Simulation summary

r2SCAN predicts that YNi2In5 in Immm has a resistivity times mean free path along worst axis of 20.3 ×10⁻¹⁶ Ω m². r2SCAN gives ScTiAg4Al2 in P4/mmm a resistivity times mean free path along worst axis of 20.1 ×10⁻¹⁶ Ω m². r2SCAN gives ScGa3 in P63/mmc, no. 194 a resistivity times mean free path along worst axis of 20.3 ×10⁻¹⁶ Ω m². r2SCAN gives Sm2Co5Ga2 in R-3m a resistivity times mean free path along worst axis of 32.6 ×10⁻¹⁶ Ω m² and a spin polarisation of current of 11 %. r2SCAN predicts that Pa2S3 in Pnma, no. 62 has a resistivity times mean free path along worst axis of 187 ×10⁻¹⁶ Ω m². r2SCAN gives ZnGa4 in P4/mmm, no. 123 a resistivity times mean free path along worst axis of 10.0 ×10⁻¹⁶ Ω m². r2SCAN gives ScTiB4 in P6/mmm, no. 191 a resistivity times mean free path along worst axis of 12.3 ×10⁻¹⁶ Ω m². r2SCAN predicts that La2IrAg in Pnma has a resistivity times mean free path along worst axis of 36.6 ×10⁻¹⁶ Ω m². r2SCAN predicts that PuFe2Si2 in C2/m, no. 12 has a resistivity times mean free path along worst axis of 24.1 ×10⁻¹⁶ Ω m². r2SCAN predicts that Hf5In4Al in P4/mmm, no. 123 has a resistivity times mean free path along worst axis of 49.9 ×10⁻¹⁶ Ω m². r2SCAN gives Mn3Rh5 in Amm2, no. 38 a resistivity times mean free path along worst axis of 13.6 ×10⁻¹⁶ Ω m² and a spin polarisation of current of -7 %. r2SCAN gives Ca3Zn2Si2 in C2/m, no. 12 a resistivity times mean free path along worst axis of 63.0 ×10⁻¹⁶ Ω m². r2SCAN predicts that Mn3Co3Ga2 in Pmmm, no. 47 has a resistivity times mean free path along worst axis of 15.3 ×10⁻¹⁶ Ω m² and a spin polarisation of current of 65 %. r2SCAN predicts that ErRh3Si2 in P6/mmm, no. 191 has a resistivity times mean free path along worst axis of 39.5 ×10⁻¹⁶ Ω m². r2SCAN predicts that Ti5Ir6Ga in Immm has a resistivity times mean free path along worst axis of 61.4 ×10⁻¹⁶ Ω m². r2SCAN predicts that NbO2 in I41/amd has a resistivity times mean free path along worst axis of 74.2 ×10⁻¹⁶ Ω m². r2SCAN gives HfCu5Zn7 in Imm2, no. 44 a resistivity times mean free path along worst axis of 13.5 ×10⁻¹⁶ Ω m². r2SCAN predicts that Pd7Cu4Ga in P-3m1, no. 164 has a resistivity times mean free path along worst axis of 14.8 ×10⁻¹⁶ Ω m². r2SCAN+rVV10 predicts that Ni5PdTe12 in C2/m, no. 12 has a resistivity times mean free path along worst axis of 27.4 ×10⁻¹⁶ Ω m². r2SCAN gives La3Ni2Zn7 in R-3m, no. 166 a resistivity times mean free path along worst axis of 25.7 ×10⁻¹⁶ Ω m². r2SCAN gives HfTa2Ga4 in I4/mmm a resistivity times mean free path along worst axis of 38.5 ×10⁻¹⁶ Ω m². r2SCAN gives Mg6Pt2Au in Immm, no. 71 a resistivity times mean free path along worst axis of 14.3 ×10⁻¹⁶ Ω m². r2SCAN+U predicts that BiCr2TiO8 in Cmmm has a resistivity times mean free path along worst axis of 268 ×10⁻¹⁶ Ω m² and a spin polarisation of current of 100 %. r2SCAN gives Sc5Rh4Pt in P4/mmm, no. 123 a resistivity times mean free path along worst axis of 19.1 ×10⁻¹⁶ Ω m². r2SCAN predicts that CaMg2Al in Cmcm, no. 63 has a resistivity times mean free path along worst axis of 19.3 ×10⁻¹⁶ Ω m². r2SCAN gives Ca8Mg2Zn in C2/m, no. 12 a resistivity times mean free path along worst axis of 21.1 ×10⁻¹⁶ Ω m². r2SCAN predicts that Sc3Hf3TaN8 in R-3m, no. 166 has a resistivity times mean free path along worst axis of 18.3 ×10⁻¹⁶ Ω m². r2SCAN+rVV10 gives Ba10Bi4O3 in I4/mmm, no. 139 a resistivity times mean free path along worst axis of 194 ×10⁻¹⁶ Ω m². r2SCAN predicts that Pd2HfSb in P63/mmc has a resistivity times mean free path along worst axis of 37.5 ×10⁻¹⁶ Ω m². r2SCAN gives YTiFe10 in Pmmm, no. 47 a resistivity times mean free path along worst axis of 18.7 ×10⁻¹⁶ Ω m² and a spin polarisation of current of 49 %. r2SCAN gives Ru2Si in Cm, no. 8 a resistivity times mean free path along worst axis of 27.8 ×10⁻¹⁶ Ω m². r2SCAN predicts that Ca4Pt3 in R-3m, no. 166 has a resistivity times mean free path along worst axis of 29.1 ×10⁻¹⁶ Ω m².